| Formula | Symmetry | System | Method | Remark | Result | measured |
|---|---|---|---|---|---|---|
| Ge3ZrSn2O9 | No. 164 | - | PBEsol | doubtful: it includes the strain energy of another functional's geometry | heat of formation -1.57 eV atom⁻¹ | - |
| SnSi3O8 | No. 5 | - | rigid-ion Morse (force field) | - | softest optical mode frequency at q = 0 (negative if unstable) 87.41 cm⁻¹ | - |
| NbTaGa2N4 | No. 187 | - | PET-OMat-S (machine-learned potential) | - | Hill-averaged shear modulus G_H 168.8 GPa; E_VRH 417.1 GPa; elastic constant C11 518.5 GPa; elastic constant C12 159.0 GPa; elastic constant C13 111.7 GPa; elastic constant C33 566.0 GPa | - |
| GaIn5Se6 | - | two-dimensional (2D) nanosheet, biaxial in-plane strain ε = -0.75% | r2SCAN | - | calculated minimum direct energy gap 2.129 eV | - |
| Al4B4P5As3 | No. 156 | - | MACE-MPA-0 (machine-learned potential) | - | Hill-averaged shear modulus G_H 39.90 GPa; E_VRH 105.2 GPa; elastic constant C11 133.5 GPa; elastic constant C12 67.36 GPa; elastic constant C13 63.07 GPa; elastic constant C33 235.5 GPa | - |
| FePd | P3m1 | - | PBEsol | - | average DOS within approximately ±0.2 eV of the Fermi level 1.037 states/eV per atom; Fermi-surface average of v_F 2.777 10⁵ m/s; spin polarization ratio near the Fermi energy -68.17 %; largest local spin magnetic moment μ_spin 2.809 μB | FePd (CuAu type, P4/mmm): ordered moment 2.9 μB (for Fe, ordered state) |
| Sn2LaKO6 | No. 123 | - | MACE-MPA-0 (machine-learned potential) | - | elastic constant C44 72.86 GPa; Poisson's ratio (Voigt–Reuss–Hill average) 0.266; longitudinal sound speed in the polycrystalline material 6.464 km s⁻¹; transverse elastic wave velocity in the polycrystal 3.652 km s⁻¹; elastic Debye temperature θ_D 504.0 K | - |
| HfMg4SiO8 | No. 12 | under 12 GPa | r2SCAN | - | cell volume per atom 9.9 Å³/atom | - |
| GeSi7 | No. 160 | under uniaxial strain of +1.5% in the [0001] direction | PBEsol | - | cell volume per atom 20.6 Å³/atom | - |
| LAO | No. 140 | under uniaxial strain of -3% in the [001] direction | PET-MAD-S 1.6 (machine-learned potential) | without LO-TO splitting | highest Γ-point phonon frequency 808 cm⁻¹ | - |
| AlGa5In2N8 | No. 8 | - | HSE06@PBE | - | calculated VBM–CBM gap 2.35 eV | - |
| CdSc6B2Sb | No. 123 | under uniaxial strain of +2.4% in the [001] direction | PBEsol | - | mean transverse strain ε_trans -0.324 % | - |
| ZnIr2B2 | No. 139 | (001) plane strained biaxially by -3.6% | revPBE | - | mean biaxial stress (tension positive) -10.03 GPa | - |
| TiCa2GeO6 | No. 123 | - | PBE | doubtful: it includes the strain energy of another functional's geometry | heat of formation -2.60 eV atom⁻¹ | - |
| Sr6N2BiAs | No. 225 | - | PBEsol+D3(BJ) | - | calculated VBM–CBM gap 0.24 eV | - |
| Ge2V2Te5 | P3m1 | - | vdW-DF-C09 | doubtful: it includes the strain energy of another functional's geometry | heat of formation -0.09 eV atom⁻¹ | - |
| Zr4SSe7 | - | two-dimensional (2D) nanosheet, biaxial in-plane strain ε = +1.5% | WC | - | electron affinity (EA) 5.18 eV | - |
| cubic strontium hafnate | - | - | vdW-DF-cx | - | cell volume per atom 13.9 Å³/atom | - |
| ZnCdF4 | No. 65 | under 12 GPa | PBEsol+D3 | - | cell volume per atom 12.1 Å³/atom | - |
| Ga5InN6 | No. 8 | - | rev-vdW-DF2 | - | calculated VBM–CBM gap 1.16 eV | - |
| HfZrSe4 | C2/m | - | PBE+D3(BJ) | without LO-TO splitting | highest Γ-point phonon frequency 238 cm⁻¹ | - |
| FeSi | Fm-3m | - | revPBE | not the ground state | magnetic moment 0.68 μ_B/atom | FeSi (phase not stated): saturation moment per atom 0.1 μB (5 K, disordered alloy, per Fe atom, magnetisation measurements) |
| tetragonal Ruddlesden-Popper Hf2Sr3O7 | - | - | optB88-vdW | - | calculated VBM–CBM gap 3.69 eV | - |
| AlInCdO4 | No. 160 | under uniaxial strain of +2% in the [0001] direction | TPSS | doubtful: the differences between the cells may be largely numerical noise or rounding | hole effective mass m_h* harmonically averaged over directions 2.677 m_e | - |
| Ca2BrI3 | No. 156 | - | PBE+D3(BJ) | without LO-TO splitting | highest Γ-point phonon frequency 231 cm⁻¹ | - |
| BiZr2As3S12 | No. 6 | - | PBE | - | cell volume per atom 31.6 Å³/atom | - |
| YSc2InN4 | P4/mmm | - | LDA | - | bulk elastic modulus 202 GPa | - |
| CaMgO2 | No. 166 | (11-20) plane strained biaxially by +2% | GLLB-SC | - | hole effective mass m_h* harmonically averaged over directions 1.207 m_e | - |
| alpha-quartz silicon dioxide | - | (0001) plane strained biaxially by -4.5% | HSEsol | - | calculated VBM–CBM gap 7.82 eV | unstrained SiO2 (quartz, P3121): band gap 9.0 eV (approximate) |
| Cd4S3Se | No. 160 | biaxially strained by +2% in the (0001) plane, cell otherwise fixed | PBE | - | CBM effective mass 0.09 m_e | - |
| VTiCa2O6 | No. 123 | under 6 GPa | HSE06 | doubtful | largest local spin magnetic moment μ_spin 0.763 μB | - |
| Y2CdZrO6 | P21/c | - | PBE | - | calculated VBM–CBM gap 2.03 eV | - |